DFT results

* ordered Sn0.5Ge0.25Si0.25 (P3m1, trigonal), gallium incorporated on the silicon sublattice (Ga_{Si}) (next to 1 Ge and 3 Sn), 1 in 8: r²SCAN density of states within about 0.4 eV of the Fermi level 0.127 states/eV per atom
* ordered Sr0.25Ca0.75Si2 (C222, orthorhombic): r²SCAN (remark: doubtful) density of states within about 0.4 eV of the Fermi level 0.256 states/eV per atom
* W3MoGe2Si6 (Imm2), Zn substituting for Si (next to 2 Ge, 3 Si and 5 W), 16.7% Zn: r²SCAN density of states within about 0.4 eV of the Fermi level 0.314 states/eV per atom
* R8 Ge, substitutional boron atom (B_{Ge}) (site 2 of 2), 1 in 32: GGA-PBE density of states within about 0.4 eV of the Fermi level 0.134 states/eV per atom
* LaIn3 (Pm-3m, cubic): r²SCAN density of states within about 0.4 eV of the Fermi level 0.408 states/eV per atom
* YCu2 (Imma, orthorhombic), neutral copper vacancy (V_{Cu}), 24-atom cell: GGA-PBEsol density of states within about 0.4 eV of the Fermi level 0.641 states/eV per atom
* Hf3NbN4 (C2/m, monoclinic), sodium incorporated on the hafnium sublattice (Na_{Hf}) (site 2 of 2), 16.7% Na: GGA-PBE density of states within about 0.4 eV of the Fermi level 0.213 states/eV per atom
* Ni4GeSi3 (R3), Ag substituting for Ni (next to 1 Ge, 6 Ni and 6 Si), 1 in 16: r2SCAN+rVV10 density of states within about 0.4 eV of the Fermi level 0.406 states/eV per atom
* Hf5Zr2N7 (R-3m, rhombohedral): r²SCAN density of states within about 0.4 eV of the Fermi level 0.293 states/eV per atom
* Si3CGe2 (P3m1), neutral C interstitial, 24-atom cell: optB88-vdW density of states within about 0.4 eV of the Fermi level 0.241 states/eV per atom
* GeCSi6 (R3): LDA (VWN) density of states within about 0.4 eV of the Fermi level 0.140 states/eV per atom
* TaRuN (P4/nmm, tetragonal): GGA-PBE density of states within about 0.4 eV of the Fermi level 0.689 states/eV per atom
* InAlNSb (R3m, rhombohedral), neutral nitrogen vacancy (V_{N}), 28-atom cell: GGA-PBE density of states within about 0.4 eV of the Fermi level 0.244 states/eV per atom
* Sc6CdIn (P-6m2, hexagonal), neutral carbon at an interstitial site (C_{i}), 24-atom cell: r²SCAN (remark: doubtful) density of states within about 0.4 eV of the Fermi level 1.024 states/eV per atom
* LaB12 (Fm-3m, cubic): GGA-PBE density of states within about 0.4 eV of the Fermi level 0.087 states/eV per atom
* Ta2TiC3 (P-3m1), P substituting for C (next to 3 Ta and 3 Ti), 1 in 12: LDA density of states within about 0.4 eV of the Fermi level 0.339 states/eV per atom